Computed values

reactant complex of the gas-phase reaction MoO2Br2 + Si(OH)3(Si(OH)3) → MoO2(Si(OH)3)Br + SiBr(OH)3, singlet; second reactant: a molecular model of an oxygen vacancy, which is an Si-Si bond; surface modeled: silica
functional: ωB97X-D3(BJ)
r(Si–Br) for the bond made in the reaction: 3.31 angstrom
bond order (Mayer) of the Si–Br bond formed on going from reactants to products: 0.05

TS of the gas-phase ligand exchange MoBr4 + SiH3N(CH3)2 → Mo(N(CH3)2)Br3 + SiH3Br, reaction path with spin multiplicity 3
functional: ωB97X-D3(BJ)
incipient Si–Br bond distance: 2.31 angstrom
Si–Br Mayer bond order (forming bond): 0.86

gas-phase proton-transfer reaction SiHCl3 + HBr → SiBrCl3 + H2
functional: ωB97X-D3(BJ)
length of the newly formed Si–Br bond in the first product: 2.18 angstrom
Mayer bond index for the Si-Br bond formed in the first product: 1.25
Hirshfeld charge q(Si) in the first product: 0.32 e
length of the new H-H bond in the second product: 0.76 angstrom
order of the new H–H bond in the second reaction product from Mayer analysis: 1.00